Simulation summary

SiO$_2$/Si(110) interface, Si dangling bond (backed by three Si, a centre of the Pb family) near the interface, 0.9 Å into the Si from interface 1, total charge 0, reaction: Si• + HCl → Si-Cl + H / r2SCAN+rVV10 (remark: one path at one site in one model; not checked against measurements) / reaction energy from separated reactants to separated products: 0.50 eV
arsenic dangling bond with two Ga back-bond neighbors near the interface between Al$_2$O$_3$ and As-terminated GaAs(001), 0.7 Å into the GaAs from interface 1, the upper As-terminated (001) face of GaAs against Al2O3, total charge 0, reaction: As• + H2 → As-H + H / r2SCAN (remark: one path at one site in one model; not checked against measurements) / reaction energy from separated reactants to separated products: 1.79 eV